DFT results

Compound  Space group  System  Functional  Remark  Result
BaSi4O9  P-6c2  nickel atom occupying a silicon lattice site (NiSi) (6-fold site), 1 in 8  HSE  -  a-axis length 6.520 Å; cell length c 9.454 Å; mean distance between the dopant and its 6 nearest neighbours 1.841 Å; relative change in volume per atom 1.187 %
4H(a)-TaSe2  -  titanium atom occupying a tantalum lattice site (TiTa) (site 2 of 3), 1 in 16  r2SCAN+D3(BJ)  doubtful: the cells may differ in a second way, such as a distortion that only some of them made, so their differences needn't come from the stated change  density of states within about 0.4 eV of the Fermi energy 0.557 states/eV per atom
covellite CuS  -  phosphorus atom occupying a sulfur lattice site (PS) (4-fold site), 16.7% P  GGA-PBEsol  -  density of states within about 0.4 eV of the Fermi energy 0.326 states/eV per atom
CuFeCl3Br  P1  neutral iron antisite on the copper site (FeCu), 24-atom cell  HSEsol  doubtful  calculated largest Eg near the Fermi energy 0.808 eV
L12 VCo3  -  iron atom occupying a cobalt lattice site (Fe_Co), 1 in 24  r²SCAN  doubtful: the cells may be in different spin or electronic states, so their differences needn't come from the stated change  density of states within about 0.4 eV of the Fermi energy 0.732 states/eV per atom; spin polarization near the Fermi level -84.81 %; total magnetization of the cell 15.68 μB; highest spin magnetic moment among all atomic sites 2.402 μB
Pb2SSe  Pmmm  -  r²SCAN  -  a-axis length 4.290 Å; lattice parameter b 6.097 Å; cell length c 12.88 Å
Cu3AlTe4  I-42m  -  LDA  -  density of states within about 0.4 eV of the Fermi energy 0.562 states/eV per atom
CeSiO4  I41/amd  (110) slab, 9.9 Å film  HSE  -  ionization energy 8.5 eV
Y4IrSi7  Cmcm  far pair  HSE03  doubtful: it includes the strain energy of another functional's geometry  pair interaction energy (negative = attractive) 0.841 eV
Be2HgZnTe4  P3m1  (11-20) surface, 4.2 Å film  HSE  -  electron affinity 2.9 eV
ScSb5Se6Te3  -  2D slab  r2SCAN+rVV10  doubtful  ionization energy 4.9 eV
TiMoPt2Al4  Pmm2  -  GGA-PBEsol  -  density of states within about 0.4 eV of the Fermi energy 0.715 states/eV per atom
orthorhombic Ba2SiO4  Pnma  Nb substituting for Si, 1 in 4  r²SCAN  -  total magnetization of the cell 0.999 μB
CoSn  -  (10-10)-oriented film, about 10 Å thick, with Si for the outermost Sn  GGA-PBEsol  -  total magnetic moment per atom 0.1 Bohr magnetons per atom
SrAuP  I41md  (100) slab, 4.3 Å film  r2SCAN+D3(BJ)  -  calculated band-gap energy 0.4 eV
Sr2TcO4  I4/mmm  (001) surface, 12.8 Å film  GGA-PBEsol  -  density of states within about 0.2 eV of the Fermi energy 0.336 states/eV per atom
HfTaNbC3  P3m1  boron atom occupying a carbon lattice site (BC) (site 5 of 6), 1 in 24  r2SCAN+SOC  doubtful: it includes the strain energy of another functional's geometry  ΔE_sub 0.5 eV
ZnO  R3m  neutral missing zinc atom (VZn) (site 1 of 4), 32-atom cell  r²SCAN  -  average outward relaxation of the first-neighbor shell around the defect 0.178 Å; maximum host-atom displacement 0.202 Å
BaPb2F5I  P4/nmm  (100) slab, 9.0 Å film  HSE  -  electron affinity 3.1 eV
Ca4Mg  I4/m  -  SG4  -  density of states within about 0.4 eV of the Fermi energy 1.152 states/eV per atom
RhNi4Al5  P4/mmm  (101) surface, 8.5 Å film  HSE03  -  E_vac − EF 4.2 eV
InSbS  C2/m  2D slab, 2 layers  optB86b-vdW  -  calculated direct gap Eg,dir 1.488 eV
Ag2Cu7  I4/mmm  (110) surface, 5.8 Å film  r²SCAN  -  density of states within about 0.2 eV of the Fermi energy 0.279 states/eV per atom
Sr2Pd3ZnSi4  C222  -  r2SCAN+SOC  -  density of states within about 0.4 eV of the Fermi energy 0.384 states/eV per atom